Computed values

| Crystal | Space group | Case | Theory | Remark | Surface energy σ [J/m2] |
|---|---|---|---|---|---|
| (102)-oriented Pd$_{2}$SrAs$_{2}$ surface | No. 123 | - | r²SCAN | - | 0.67 |
| (001)-oriented GaY$_{3}$S$_{2}$ surface | No. 71 | - | r²SCAN | - | 0.79 |
| (100)-oriented TiSi$_{2}$O$_{6}$ surface | No. 96 | - | r²SCAN | - | 1.42 |
| Ag2In2SeS3 | C2 | (101) surface | r²SCAN+rVV10 | - | 0.57 |
| (100)-oriented GeSi$_{2}$C$_{3}$ surface | No. 36 | - | r²SCAN+rVV10 | - | 2.92 |
| (100)-oriented GaInF$_{4}$ surface | No. 14 | - | r²SCAN | - | 0.14 |
| (010)-oriented Hg$_{2}$Ba$_{2}$NaCsSe$_{2}$S$_{2}$F$_{2}$ surface | No. 12 | - | r²SCAN+rVV10 | may be polar | 0.83 |
| Sc5Hf2B13 | Pm | (100) surface | r²SCAN | - | 2.56 |
| (001)-oriented HfCs$_{2}$Te$_{3}$ surface | No. 63 | - | r²SCAN+rVV10 | - | 0.31 |
| Ca2BeSb2 | I-42d | (001) surface | r²SCAN+rVV10 | - | 0.82 |
| (312)-oriented Os$_{3}$ReTaZrSc$_{2}$ surface | No. 25 | - | r²SCAN | - | 2.81 |
| (10$\bar{1}$0)-oriented Sn$_{2}$Hf surface | No. 180 | - | r²SCAN | - | 1.20 |
| Lu12Zr10O34(BO4)(PO4) | Cm | (010) surface | r²SCAN | perhaps lowered by a distortion | 1.13 |
| (100)-oriented Cu$_{7}$SrO$_{12}$ surface | No. 204 | - | r²SCAN | - | 1.11 |
| (211)-oriented CdPt$_{2}$Ti surface | No. 59 | - | r²SCAN | - | 1.54 |
| (001)-oriented PtMg$_{6}$O$_{8}$ surface | No. 63 | - | r²SCAN | - | 1.26 |
| (310)-oriented Cu$_{3}$La$_{3}$Sb$_{4}$ surface | No. 220 | - | r²SCAN | may be polar | 1.04 |
| (10$\bar{1}$0)-oriented Ga$_{15}$AgAs$_{15}$I surface | No. 156 | - | r²SCAN | - | 0.44 |
| (10$\bar{1}$1)-oriented Cu$_{2}$Ni$_{3}$Sc surface | No. 186 | ISPIN = 1 | r²SCAN | - | 2.00 |
| Bi2TeO6 | P212121 | (001) surface | r²SCAN | - | 0.63 |
| Sc6InGa | P-6m2 | (20-21) surface | r²SCAN | - | 1.23 |
| BaLaAlHfO6 | F-43m | (100) surface | r²SCAN | may be polar | 1.38 |
| (111)-oriented Sc$_{2}$ZnSe$_{4}$ surface | No. 62 | - | r²SCAN | - | 0.59 |
| (100)-oriented In$_{3}$Cu$_{2}$Mn$_{2}$ surface | No. 62 | - | r²SCAN | - | 1.00 |
| (011)-oriented Nb$_{2}$MgO$_{6}$ surface | No. 60 | - | r²SCAN | perhaps lowered by a distortion | 1.11 |
| Li3Ti8N12 | Cmmm | (021) surface | r²SCAN | - | 1.21 |
| (131)-oriented WNbB surface | No. 63 | - | r²SCAN | - | 3.51 |
| BaPtAs2 | Cmcm | (001) surface | r²SCAN | - | 0.63 |
| (0001)-oriented Zn$_{8}$I$_{2}$O$_{15}$ surface | No. 162 | - | r²SCAN | - | 0.45 |
| (011)-oriented Zn$_{11}$Li$_{13}$N$_{12}$ surface | No. 1 | - | r²SCAN | - | 0.86 |
| (001)-oriented CoW$_{2}$ surface | No. 136 | - | r²SCAN | - | 3.21 |
| (001)-oriented ScBiSr$_{2}$O$_{6}$ surface | No. 14 | - | r²SCAN | - | 1.13 |